Simulation summary

β-Si3N4(0001) surface with OH and NH densities of 6.0 and 6.0 nm⁻², respectively, reaction Mo(MeCp)(CO)2(NO) → Mo(MeCp)(CO)(NO)* + CO (Mo(MeCp)(CO)2(NO) = dicarbonyl(methylcyclopentadienyl)(nitrosyl)molybdenum), 10 Pa gas pressure, 1.50 nm² cell by transition-state theory on r2SCAN+rVV10 (remark: this method missed its lab check on sticking probabilities; a lower path may exist; the slab has a lower form; with estimated vibrations) -> log10 of the prefactor of the reaction from the adsorbed state in s⁻¹ (250 °C) 12.6, log10 of the rate constant of the reaction from the adsorbed state in s⁻¹ (250 °C) -2.7
vacuum-separated HfO2 (001) slab containing 6 cation planes and constructed from the non-centrosymmetric orthorhombic structure (space group Pca2_1), c as the polar axis, each termination takes up 2 HCl per cell of area 26 Å², terminations named for their as-cleaved polarity by r2SCAN+rVV10 (remark: not checked against measurements; the film left that phase as it relaxed, and what it became depends on the search) -> mean bond length of Cl bound to 1 cation (at the polarization's negative face) 2.40 Å, mean Bader charge of Cl bound to 1 cation (at the polarization's negative face) -0.64 e, mean bond length of O bound to 4 cations (at the polarization's negative face) 2.16 Å, mean Bader charge of O bound to 4 cations (at the polarization's negative face) -1.33 e, mean bond length of OH bound to 2 cations (at the polarization's negative face) 2.14 Å, mean Bader charge of OH bound to 2 cations (at the polarization's negative face) -0.67 e